At the transition-state theory on ωB97M-V//r2SCAN+rVV10 (no better than guessing on published processes) level, the initial uptake of tricarbonyl(2,3-dimethylbutadiene)ruthenium with no inhibitor on Si(100)-(2×1), with one H on each dimer atom versus methylated amorphous SiO2 (a model of SiOCH), with 2.8 Si-CH3 and 1.4 OH per nm² (precursor at 10 Pa) (remark: r2SCAN+rVV10 missed its lab check on sticking probabilities; first steps on ideal surfaces, not a film's selectivity; one patch of a glass that a learned potential made; the slab may have a lower form; this approach missed its lab check on selectivity; uptake on SiOCH may be too low) shows a log10 of the uptake rate on H-terminated Si normalized to that on SiOCH at 150 °C of -2.4.

According to RPBE on rescaled rev-vdW-DF2 geometries, Ru_Si in CoSi₂(110) (Co/Si-terminated, site depth 1.9 Å) (remark: the same calculation in rev-vdW-DF2 missed its lab check on pure metals) has a substitution energy E_sub (Ru on the Si site, elemental solid reference states) of 0.87 eV and an energy of segregation from the corresponding site 3.8 Å deep to this site (negative if favorable) of 0.12 eV.

At the HSE06 level, a vacancy of In in InGaZnO4 (P2/m) (Ga and Zn ordered in rows, charge -1, spin 1, on the In site with 6 O at a mean 2.19 Å, about C2h symmetry, nucleus: Ga with 5 O at 1.87 to 2.17 Å, 4.8 Å from the atom with the most spin, mean of 4 alike) (remark: this charge is never the stable one; the isotropic part lacks core polarization) shows a smallest-magnitude principal value of the ⁶⁹Ga hyperfine tensor of -1.28 MHz, an intermediate-magnitude principal value of the ⁶⁹Ga hyperfine tensor of -1.59 MHz and a largest-magnitude principal value of the ⁶⁹Ga hyperfine tensor of -1.64 MHz.

At the transition-state theory on rev-vdW-DF2//r2SCAN+rVV10 (no better than guessing on published processes) level, the initial uptake of RuO4 after the inhibitor CF3COOH (100 Pa; a full layer wherever it stays) on bare Ru(0001) versus amorphous SiO2 with 4.1 OH per nm² (precursor at 10 Pa) (remark: this method missed its lab check on sticking probabilities; first steps on ideal surfaces, not a film's selectivity; one patch of a glass that a learned potential made; the limits are for a further step that takes 1 s or no time; the slab has a lower form; this approach missed its lab check on selectivity) shows a log10 uptake-rate ratio, Ru(0001) over SiO₂, at 150 °C (lower bound) of -28.0 and an upper end of the range of log10(rate on Ru(0001) / rate on SiO₂) for uptake at 150 °C of -15.5.

At the HSE06 level, H interstitial in amorphous In-Ga-O (In:Ga = 1:5) (mean over 13 sites with 2 Ga around the hydroxyl's O, Fermi level at the conduction band minimum, against ½H2) (remark: a learned potential made the glass; not checked against measurements) shows a ΔE_f (charge +1) of -0.19 eV.

At the LDA level, wurtzite-structure GaN with 8.33% of its cation sites occupied by B (stress-free, one quasi-random Ga44B4N48 cell) (remark: not checked against measurements) shows a static dielectric constant perpendicular to c at fixed strain of 9.83 and a κ_33 (static, fixed strain) of 10.93.

At the rev-vdW-DF2 on r2SCAN+rVV10 geometries level, Pt single atom on suspended monolayer h-BN with a single V_N defect (remark: the same calculation in r2SCAN+rVV10 missed its lab check) shows a depth of the deepest binding site below the free-atom energy (positive if bound) of 7.13 eV, a ΔE_TS for atom permeation, referenced to the gas-phase atom of -3.11 eV, an energy at the global minimum site vs. adatom on the pristine sheet of -5.35 eV and an energy of the penetration transition state referenced to the adatom on the pristine sheet of -1.33 eV.

According to r2SCAN on HSE06 geometries, an As_{N} center in beta-silicon nitride (charge +1, spin 1/2, on the N site with 3 Si at a mean 1.73 Å, about C3h symmetry, nucleus: Si with 3 N at 1.70 to 1.71 Å and 1 As at 2.18 Å, 2.18 Å from the atom with the most spin, mean of 3 alike) (remark: this charge is never the stable one) has an integrated spin magnetization in the atom's Voronoi volume of 0.010 electrons.